## gas-phase reaction Ti(SMe)4 → Ti(SMe)3 + SMe
a collision-limit estimate on r²SCAN-D4//PBE0-D3(BJ) results
remark: not checked against measurements
upper bound on log10(k∞/s⁻¹) at 200 °C: -15.1
upper bound on log10(k∞/s⁻¹) at 300 °C: -9.2
upper bound on log10(k∞/s⁻¹) at 400 °C: -5.0